DFT results

## monoclinic TlAg₃Se₂ (C2/m, no. 12), -2.4% equibiaxial strain in (001)
LAK results
theoretical band-gap energy: 0.78 eV

## rhombohedral Sc₂BiAlO₆ (R3, no. 146), ε_[0001] = +2%, uniaxial
GGA-PBEsol results
mean ε_trans: -0.520 %

## hexagonal BeY₂P₂S (P6̄m2, no. 187)
LDA results
me*: 0.59 mₑ

## trigonal Nb₂Se₃Te (P3̄m1, no. 164), P3̄m1-ordered, unlike-pair fraction 5%
PBE+D3(BJ) results
E_form: -0.75 eV per atom